CaYPd6 [P4/mmm] / DFT (r2SCAN) / density of states at the Fermi level 0.65 per eV per atom
HfY5Sb6 [No. 12] / r2SCAN+rVV10 / density of states at the Fermi level 0.21 per eV per atom